Computed values

crystal	case	theory	quadrupole coupling constant e²qQ/h of ⁷⁵As [MHz]	net spin within the atom's Voronoi cell [electrons]
cubic GaAs	(Va_Ga + As_Ga) complex, charge -2, spin 1/2, about Cs symmetry, nucleus: As with 3 Ga at 2.46 Å and 1 As at 2.58 Å, with the most spin	DD-PBE0 on HSE06 geometries	83.4	0.164